Computed values

1. Be2Zn3S3Te2 [R3m], +3.6% shear strain between [0001] and [1-100]: r²SCAN calculated band gap 1.1 eV
2. Si2H7N3O2 [P-1]: HSE06+D3(BJ) calculated smallest direct gap 5.185 eV
3. CaSnN2 (calcium tin nitride) [Pmmn], on the lattice of CaTiN2: r²SCAN mean distance to the nearest neighbour 1.999 Å, mean distance from the Sn site to its 5 nearest neighbours 2.050 Å
4. AgAlS2 (silver aluminum sulfide) [Amm2]: r2SCAN+D4 onset of strong absorption (10 per μm) 3.134 eV, reflectance at 589 nm 20.27 %, refractive index at 589 nm 2.633, extinction coefficient at 589 nm 0.100, refractive index at 193 nm 2.461, extinction coefficient at 193 nm 1.487; vs observed: AgAlS2 (chalcopyrite, I-42d): refractive index = 2.3
5. Na2SiSe3 [Cmc21], +0.5% biaxial strain in the (001) plane: HSE longest distance from Na to its first shell of neighbours 3.161 Å, strain normal to the (001) plane -0.255 %
6. RbCoF3 (rubidium cobalt fluoride) [P4/mmm], on the lattice of KCoF3: GGA-PBEsol (remark: doubtful: it relaxed to a cell whose proportions differ from the given one's by over 8%) density of states within about 0.4 eV of the Fermi level 0.679 states/eV per atom, largest spin moment on one atom 2.515 μB; vs observed: unstrained RbCoF3 (phase not stated): ordered moment = 3 μB (for Co, 4.2 K)
7. Ni3Pd3InSn [Pm], +2% biaxial strain in the (010) plane: GGA-PBEsol calculated band gap 0.0 eV
8. Mn3FeCo4 intermetallic [P4/mmm]: HSE density of states within about 0.2 eV of the Fermi level 0.532 states/eV per atom, spin polarisation near the Fermi level -55.18 %, largest spin moment on one atom 3.478 μB
9. C10H6O6 [C2/c], at 3 GPa: r2SCAN+D3(BJ) (remark: without LO-TO splitting) top optical phonon 3338 cm-1
10. Au2Sn3Pb intermetallic [P42/mcm]: LAK (remark: doubtful: it includes the strain energy of another functional's geometry) energy relative to the Pn-3m order -11.68 meV/atom
11. AuGeSb [F-43m], +1% uniaxial strain along [110]: MS2 density of states within about 0.2 eV of the Fermi level 0.256 states/eV per atom, mean Fermi velocity 7.675 10⁵ m/s, energy relative to the unstrained cell 0.236 meV/atom, uniaxial stress, positive in tension 0.491 GPa
12. Hf2Ti3CN4 [I4mm], -3% biaxial strain in the (110) plane, other dimensions held: GGA-PBEsol mean distance to the nearest neighbour 2.057 Å, shortest distance from C to its first shell of neighbours 2.033 Å, longest distance from C to its first shell of neighbours 2.180 Å